DFT results

According to PBEsol, an isolated silver adatom on the (100) surface of copper subjected to 1.5% tensile biaxial strain (remark: not checked against measurements) has a lowest hopping diffusion barrier of 0.484 eV and an energy barrier for the exchange mechanism with a surface atom of 0.946 eV.